At the r2SCAN level, Zr substituting for Hf in HfTa4C5 (space group R-3m) (1 in 4) shows a DOS within ~0.4 eV of E_F of 0.274 states/eV per atom.